DFT results

Q: What does GGA-PBE give for O₈SiSn₃ (Pmmm) (+2% biaxial strain in the (010) plane, other dimensions held) (remark: doubtful)?
A: The strain energy E_s is 13.75 meV atom⁻¹.